Compound; Space group; Case; Theory; Remark; Result
cubic zinc-blende GaN with Hf substituted on 18.8% of the cation sites and 6.25% of the cation sites left vacant for charge compensation; -; stress-free, one quasi-random Ga36Hf9N48 cell; HSE06 on r2SCAN+rVV10 geometries; not checked against measurements; ΔE relative to wurtzite 57.8 meV per formula unit
gas-phase reaction [Y(NH2)3]2 → 2 Y(NH2)3; -; -; ωB97M(2)//PBE0-D3(BJ); not checked against measurements; 298 K dissociation enthalpy 283.7 kJ/mol
monoclinic ordered Hf₀.₅Zr₀.₅O₂; No. 7; carbon on the oxygen site next to fluorine on the oxygen site, polar orthorhombic phase, Hf and Zr in alternate (001) planes, charge -3, on the O site with 2 Hf at 2.12 to 2.24 Å and 2 Zr at 2.15 to 2.26 Å and the O site with 2 Hf at 2.04 to 2.13 Å and 1 Zr at 2.17 Å, atom: F with 2 Hf at 2.13 to 2.43 Å, 1 Zr at 2.14 Å and 6 O at 2.41 to 2.73 Å, part of the defect; PBEsol ΔSCF on r2SCAN geometries; such values missed their lab check, which had only other elements; F 1s core-level binding energy shift relative to substitutional F on the O site in charge state +1 -0.72 eV
hydroxylated monoclinic HfO2(-111), with 2.3 terminal OH and 2.3 bridging OH per nm²; -; "surface Hf atom (bonded to 6 O, and to O of the adsorbate; 1.6 Å below the adsorbate-free surface's top heavy atom) beside the adsorbed product of the step O-Hf(MeCp)2(OMe)* + H2O → O-Hf(MeCp)2(OH)* + MeOH (earlier: Hf(MeCp)2Me(OMe) binds at O-H and loses Me as CH4), coverage 0.76 per nm²"; r2SCAN on r2SCAN+rVV10 geometries; the product may have lower forms; "initial-state Bader charge of Hf (no core hole) 2.68 e; final-state Bader charge of Hf, including the core-hole charge 2.83 e"
pristine Ru(0001); -; "triethylaluminium adsorbed on a full inhibitor layer of (dimethylamino)trimethylsilane (bound by SiMe3(NMe2) → SiC5H14N* + ½ H2; 1.9 per nm²), less one molecule per cell,, 1.57 nm² cell"; optB88-vdW//r2SCAN+rVV10; not checked against measurements; adsorption energy for molecular (undissociated) adsorption, negative if favourable -2.11 eV
aqueous-phase Zn–O bond scission by HBr in the Zn(OH)(H₂O)₂–OZn(OH)(H₂O)₂ cluster model of In-, Ga-, Zn- or Sn-based oxides (IGZO, ITO, etc.); -; 3 further explicit waters, etchant at 1 mol/L, its parts already together, a path on which the metal first binds the new group; ωB97M-V/C-PCM//B3LYP-D4; "this method missed its lab check; the metal has fewer neighbors than in many solids, so may react far more easily than its film; the metal may hold too few waters; ωB97M-V's barriers on metals are below measured ones; forms with a further bridge, which can be much lower, were left out"; "Gibbs free energy of activation ΔG‡ at 25 °C for the greatest climb from the reactants or any previously reached minimum 29.3 kJ/mol; base-10 logarithm of the per-bond Eyring rate in s⁻¹ at 25 °C and a pre-associated etchant concentration of 1 mol L⁻¹ 7.7"
chlorine-exchanged hydroxylated α-Al₂O₃(0001) (15.3 bridging OH nm⁻², 0.7 nm⁻² of them replaced by Cl); -; reaction OH(surface) + HCl(g) → Cl(surface) + H2O(g), 1.37 nm² cell; r2SCAN+rVV10; not checked against measurements; coverage-averaged reaction energy, 0 → this coverage 0.36 eV
HF-covered MgO(100) (5.7 HF/nm², initially bare); -; 1.41 nm² cell; HSE06//r2SCAN+rVV10; a rebuilt layer, which a real surface needn't reach; "E_VBM − E_vac for the upper half of the slab -5.84 eV; local LUMO energy in the slab's upper half (vacuum level as zero) -0.85 eV"
one zirconium atom on an unsupported, defect-free monolayer of 1T-PtSe₂; -; -; HSE06+rVV10 on r2SCAN+rVV10 geometries; "not checked against measurements; a trap on the path costs more to leave; this method shows no barrier at that structure"; out-of-plane migration barrier through the layer from the landing site -0.03 eV
a-Ga₂O₃; -; "interstitial H (charge 0; as H on metal; nearest metals Ga at 1.8 Å, Ga at 2.2 Å, Ga at 2.6 Å, Ga at 2.8 Å and Ga at 3.4 Å)"; HSE06 on r2SCAN geometries; "not checked against measurements; a learned potential made the glass; this form is never the stable one in HSE06"; "standard deviation of the full EPR spectrum due to In, Ga and H hyperfine splittings 19.3 mT; second-moment width √M_2 of the full In, Ga and H ESR hyperfine envelope omitting the nucleus with the largest share of M_2 9.9 mT; PR_spin (fraction of cell, ≈180 atoms) 0.018"
amorphous SiBCN with 8% H (modelled as Si28B24N54C8H10); -; reaction B-N + H2 → B-H + H-N of one molecule with one B-N bond, at one 1.55 Å bond picked for a low transition state, with the attacked B bonded to 3 N, and the leaving N to 2 B and 1 Si at angles of 105° and 118° to the bond; rev-vdW-DF2 on r2SCAN+rVV10 geometries; "barely checked against measurements; the glass is a bond-switching model; this glass's gap and easiest reactions may be those of defects; probably about 0.2 eV too low, to judge by coupled cluster on molecules"; "transition-state energy relative to the gas-phase molecule and pristine glass 0.66 eV; ΔE‡ relative to the molecule's lowest minimum beside the bond 0.84 eV"
2H-WS₂ (P63/mmc) substitutionally doped with nitrogen to 7.7×10²⁰ cm⁻³ (2.08% of the sulfur sites); -; bulk layered crystal, periodic array of neutral dopants, at the undoped r2SCAN+rVV10 lattice, no spin-orbit coupling; r2SCAN on r2SCAN+rVV10 geometries; "the same calculation in HSE06 missed its lab check; the mass is rough, as the band is strongly mixed"; "optical m* for p-type carriers 0.895 m0; unscreened plasma energy ħω_p 1.09 eV"
gaseous Ti(NMe2)4; -; name: tetrakis(dimethylamido)titanium (TDMAT); ωB97X-D3(BJ); -; "Ti–N distance (center to ligand) 1.897 angstrom; minimum N-Ti-N angle 109 °; largest nitrogen–titanium–nitrogen bond angle 110 °"
β-Si₃N₄(0001) surface bearing 6.0 OH and 6.0 NH per square nanometer; -; ordered monolayer of the silanetriol C12H12O3Si (O-H* + R-Si(OH)3 → O-Si(OH)2R* + H2O, R = biphenyl-4-yl), 4 molecules per nm², 2 per cell; optB88-vdW on rev-vdW-DF2 geometries; "not checked against measurements; the silanes aren't cross-linked"; average reaction energy per adsorbate (uncoated surface and gas as reference, negative = favourable) -1.28 eV
production of CF₂⁻ plus CFI by dissociative attachment of a free electron to vapor-phase C₂F₃I; -; parent molecule: trifluoroiodoethylene; B2GP-PLYP-D3(BJ)//ωB97X-D3(BJ); not checked against measurements; 0 K thermochemical threshold energy 3.60 eV
Cu monomer at a close-packed step on W(110); -; -; transition-state theory on PBEsol with r2SCAN+rVV10's prefactor; the same calculation in r2SCAN+rVV10 missed its lab check on barriers; "per-path rate constant for adatom hopping on the terrace at 25 °C 6.5e+06 s⁻¹; per-path rate constant for adatom hopping on the terrace at 100 °C 7.5e+07 s⁻¹; per-path rate constant for adatom hopping on the terrace at 250 °C 1.2e+09 s⁻¹; per-path rate constant for adatom hopping on the terrace at 400 °C 5.6e+09 s⁻¹"
ZnTe; F-43m; interstitial C; DD-RSH-CAM; -; "minimum C–Zn interatomic distance in charge state +2 1.94 angstrom; minimum C–Zn interatomic distance in charge state +1 1.92 angstrom; minimum C–Zn interatomic distance in charge state 0 1.96 angstrom; minimum C–Zn interatomic distance in charge state -1 1.92 angstrom; minimum C–Zn interatomic distance in charge state -2 1.96 angstrom"
gaseous Mo(OMe)4; -; name: tetramethoxomolybdenum; ωB97X-D3(BJ); a ground state's spin is unsure; zero-point vibrational energy 4.585 eV
gas-phase reaction AuMe3(C2H4) → AuMe3 + C2H4; -; -; CCSD(T)//PBE0-D3(BJ); -; bond dissociation energy at 298 K (as an enthalpy) 74.8 kJ/mol
F-terminated Si(110) (one F per surface Si atom); -; etch step (*Si)(*SiF)2SiF + HF(g) → (*SiF)2SiF2 + *SiH (HF breaking the Si-Si back bond), 1.25 nm² cell; r2SCAN+rVV10; its k-points omit Γ, so the gap may be too wide; "vacuum-referenced highest occupied eigenvalue of the slab prior to the step -7.01 eV; lowest unoccupied level of the slab relative to the vacuum level before reaction -5.02 eV"
elementary step Ti(NH₂)(HI)I₂* → Ti(NH₂)I₂* + HI* on TiN(100) with mixed N/Ti termination; -; -; harmonic transition-state theory on RPBE//rev-vdW-DF2; "a bond is so stretched that an adsorbate may be little more than its pieces; the path may not begin at the reactant's pose"; "log10 k_fwd (s⁻¹) at 200 °C 10.5; log10 k_fwd (s⁻¹) at 300 °C 10.8; log10 k_fwd (s⁻¹) at 400 °C 11.0"
non-crystalline In–Ga–Zn oxide with [In]:[Ga]:[Zn] = 2:2:1; -; "In atom (with a share of the trapped electrons; neighbours O at 2.11, 2.16 and 2.34 Å; nearest metal Ga at 2.65 Å; 2.75 Å from the defect) at interstitial H (charge -1; as a hydroxyl; nearest metals Ga at 2.3 Å, In at 2.5 Å, In at 2.7 Å, In at 2.9 Å and Zn at 3.2 Å)"; LAK on r2SCAN geometries; "such values missed their lab check, which had only other elements; a learned potential made the glass; metals trap two of the electrons, and in HSE06 such forms are almost never as stable as charge +1; the sign means little, as η is near 1"; "C_Q (e²qQ/h) of ¹¹⁵In 335 MHz; EFG asymmetry parameter η 0.95"
methylated amorphous SiO2 (a model of SiOCH), with 2.8 Si-CH3 and 1.4 OH per nm²; -; "(ethylcyclopentadienyl)(pyrrolyl)ruthenium adsorbed on a full inhibitor layer of bis(dimethylamino)dimethylsilane (bound by SiMe2(NMe2)2 + H* → SiC4H12N* + C2H7N; 0.7 per nm²), 1.45 nm² cell, gas at 10 Pa"; transition-state theory on HSE06-D3(BJ)//r2SCAN+rVV10; "not checked against measurements; one patch of a glass that a learned potential made; the slab may have a lower form; with estimated vibrations"; log10 of the fractional coverage of physisorbed or chemisorbed intact molecules in equilibrium with the gas at 250 °C, not counting reactions -7.2
Ru at the Σ13 (431)[-111] symmetric tilt grain boundary in fcc Cu; -; substituting for Cu 1.6 Å from the boundary plane, one solute atom per 0.98 nm²; DFT-r2SCAN; this method missed its lab check; impurity segregation energy with respect to the substitutional position in bulk Cu (negative = attractive) 0.02 eV